Simulation summary

(V_N + O) near the interface of polar-oriented GaN with overlying Si₃N₄, 1.4 Å into the amorphous Si3N4 from interface 2, the N face, (000-1), of GaN against Si3N4 by TASK (remark: one site in one model; a metastable level in HSE06; the same calculation in HSE06 missed its lab check) => thermodynamic charge-state transition energy (0/-1) from the valence band top of GaN 0.91 eV
O vacancy near the interface of SiO₂ on polar GaN surfaces, 1.4 Å into the amorphous SiO2 from interface 2, the N face, (000-1), of GaN against SiO2 by TASK (remark: one site in one model; includes a wider rearrangement of the stack; the same calculation in HSE06 missed its lab check) => thermodynamic charge-state transition energy (+2/0) from the valence band top of GaN 2.19 eV